DFT results

Crystal & Symmetry & System & Functional & Density of electronic states g(E) within roughly 0.2 eV on either side of the Fermi level [states/eV per atom] & ⟨v_F⟩ [10⁵ m/s] & Elastic strain energy [meV atom⁻¹] & avg. in-plane stress (+ = tension) [GPa] \\
\hline
Lu2AsBi & R-3m, no. 166 & under biaxial strain of -1.2% in the (0001) plane & OFR2 & 0.171 & 6.940 & 1.985 & -1.552 \\